compound	case	theory	remark	reactant adsorption energy (negative if bound) [eV]	energy of reaction (infinitely separated reactants to product) [eV]	reaction energy E_rxn of product formation at the best site located, referenced to infinitely separated reactants [eV]
dehydroxylated α-quartz SiO2(0001) with siloxane bridges	etch step (*O)2SiF2 + HF(g) → (*O)SiF3 + *OH (HF breaking the Si-O back bond; once the site has reacted with 2 HF), 1.44 nm² surface cell	HSE06-D3(BJ)//r²SCAN+rVV10	not checked against measurements	-0.23	-0.24	-0.50